Simulation summary

Crystal & Symmetry & Method & Result \\
\hline
monoclinic magnesium tin silicide (Mg8Sn2Si) & C2/m, monoclinic & r2SCAN & elastic constant (C11) 43.9 GPa; elastic constant (C12) 31.1 GPa; elastic constant (C13) 40.8 GPa; elastic constant (C22) 97.9 GPa; elastic constant (C23) 28.7 GPa; elastic constant (C33) 60.6 GPa \\
Rb2NaMnF6 & I4/mmm & r2SCAN+U & mean Bader charge (Rb) 0.91 e; mean Bader charge (Na) 0.91 e; mean Bader charge (Mn) 2.03 e; mean Bader charge (F) -0.79 e \\